First-principles data

Sc4YN5 [R-3m]
functional: r²SCAN
formation energy: -2.11 eV per atom

Ge2ZrTiO6 [R3m], uniaxial [0001] strain of +2.4%
functional: HSE
calculated E_gap: 3.53 eV

La8N4Te3Se3 [Pm]
functional: PBE0@PBE
calculated E_gap: 2.08 eV

anatase (TiO2), uniaxial [001] strain of -1.2%
functional: GFN1-xTB (tight binding)
lowest Γ-point phonon frequency excluding acoustic modes (imaginary reported as negative): -46.87 cm-1